Simulation summary

At the r2SCAN+rVV10 level, Be₂As₂O₇ (Imm2) shows a V/N of 11 Å³ per atom.
According to r2SCAN+U, LiCrF6 (R-3) has a ΔE for F₂ release of 1.34 eV per molecule and a weight fraction released as F₂ in the first step of 5.5 %.
According to r2SCAN+rVV10, NbO2F (Pmma) has a V/N of 15 Å³ per atom.
According to PBE, TaNb2SiB (Cmcm) has a magnetization M of 0.0 μB per atom.